V_O defect in the interface region of a-HfO2 on a-InGaZn4O7 (site in the amorphous InGaZn4O7 film, 6.7 Å off interface 1, bonds to 2 gallium and 1 zinc) was studied in HSE06 (remark: one site in one model; shallow levels aren't counted; a lower structure may be missing), where its charge state stable throughout the band gap of amorphous InGaZn4O7 equals 2 e.